Calculated properties

Formula & Symmetry & System & Functional & Result \\
\hline
La3Pd2NiSn3 & P-62m & (10-10) surface, 19.7 Å film & DFT-r2SCAN & mean distance to the nearest neighbour 2.888 Å; distance between the film's outermost nuclei 18.42 Å; shortest distance between two atoms 2.716 Å \\
NbRuCoAg & Pmmm & - & PBEsol+DMFT & largest lasting moment of a d shell in the paramagnet 0.602 μB; largest instantaneous moment of a d shell 1.730 μB \\